Computed values

According to HSEsol, Mg2HgZn3Te6 [P3m1] has a volume per atom of 30.6 Å³/atom.